{"formula": "Au14SbAs", "sg": "Amm2", "xc": "DFT-r2SCAN", "worst-axis ρ0λ [×10⁻¹⁶ Ω m²]": 18.4}
{"formula": "BaIrIn", "sg": "P21/c", "xc": "DFT-r2SCAN", "worst-axis ρ0λ [×10⁻¹⁶ Ω m²]": 61.0}
{"formula": "FeIr5", "sg": "P-62m", "xc": "DFT-r2SCAN", "worst-axis ρ0λ [×10⁻¹⁶ Ω m²]": 14.2}
{"formula": "Ca3Pd2Ge7", "sg": "Cmmm", "xc": "DFT-r2SCAN", "worst-axis ρ0λ [×10⁻¹⁶ Ω m²]": 34.4}